Crystal; Symmetry; Case; Theory; Remark; D(E) averaged from about 0.4 eV below to about 0.4 eV above EF [states/eV per atom]; Degree of spin polarisation around EF [%]
Heusler MnCo₂Si; Fm3̄m, #225; Ta_Mn defect, substitution level 1/8; GGA-PBEsol; doubtful: the average over energy may be far from the value at the Fermi level itself, and can even change the other way; 0.459; 12.16